Calculated properties

HSE gives a C atom (bonded to 1 C at 1.52 Å and 3 Si at 1.95 Å; 1.5 Å from the defect's centre; 1.3 Å into the 4H-SiC from the interface at the Si face (0001) of 4H-SiC) at a regular C-C bond with added NH (charge +1; spin moment 1 μB; 0.1 Å into the 4H-SiC from the interface at the Si face (0001) of 4H-SiC) in a stack of model 4 of SiO2 on polar 4H-SiC surfaces (remark: one small model of the interface; a bond of the stack has broken; the named bond stays whole, and another breaks) an IAO partial charge on C in the ground state of -0.79 e.